First-principles data

Formula & Space group & Method & Plasma frequency ω$_{p}$ [eV] & rms band velocity at the Fermi level [×10⁵ m/s] & ρλ [×10⁻¹⁶ Ω m²] & Lowest Drude plasma frequency [eV] & Maximum plasma energy ħω_p [eV] & ρ × λ (best axis) [×10⁻¹⁶ Ω m²] \\
\hline
tetragonal Ca$_{2}$TiRh$_{5}$Si$_{2}$ & P4/mbm & r2SCAN & 3.48 & 4.92 & 20.7 & 2.39 & 4.98 & 9.75 \\
tetragonal Y$_{2}$Pd$_{5}$Ag & I4/mmm & r2SCAN & 4.24 & 8.15 & 23.1 & 4.16 & 4.29 & 22.6 \\
tetragonal BaPd$_{2}$H$_{4}$ & I4$_{1}$/a & r2SCAN & 2.42 & 3.65 & 32.9 & 2.17 & 2.53 & 30.8 \\
tetragonal SrMg$_{2}$Cu$_{4}$ & I4/mcm & r2SCAN & 5.06 & 6.26 & 12.7 & 4.63 & 5.81 & 9.62 \\
rhombohedral Y$_{2}$PtAl$_{6}$Si$_{4}$ & R$\bar{3}$m & r2SCAN & 3.94 & 7.35 & 24.5 & 1.91 & 4.63 & 17.9 \\
orthorhombic Zr$_{4}$RuPd & Cmmm & r2SCAN & 3.71 & 3.77 & 14.7 & 2.99 & 4.22 & 11.2 \\
Ca3NiP4 & Immm & r2SCAN & 1.40 & 2.62 & 72.1 & 0.77 & 1.92 & 44.8 \\
Ni8AlSi2 & Immm & r2SCAN & 3.62 & 3.48 & 14.1 & 3.04 & 4.47 & 9.45 \\
orthorhombic Ti$_{5}$Si$_{2}$P$_{2}$ & Cmce & r2SCAN & 1.96 & 2.71 & 37.1 & 1.72 & 2.10 & 33.0 \\
tetragonal Fe$_{2}$Ni$_{9}$Al & P4/mmm & r2SCAN & 4.81 & 4.52 & 12.4 & 4.44 & 4.98 & 11.7 \\
HfZrSi & P-62m & r2SCAN & 2.85 & 3.94 & 24.5 & 1.78 & 4.24 & 10.9 \\
hexagonal Sc$_{3}$PdAl$_{3}$Ge$_{2}$ & P$\bar{6}$2m & r2SCAN & 2.99 & 3.73 & 22.1 & 2.54 & 3.19 & 19.5 \\